rev-vdW-DF2 gives the band of the Mo-N stretch of NH bonded to Mo and N (one mode per cell) at the reacting site after the step O-MoCl4* + N2H4 → O-MoCl3(NHNH2)* + HCl (earlier: MoCl5 binds at O-H and loses Cl as HCl) on α-cristobalite SiO₂(101) slab bearing 4.9 single silanols (≡Si-OH) per square nanometer of surface (lateral cell size 1.6 nm²) (remark: the product may have lower forms) an average bond length for the stretching mode of 1.960 Å.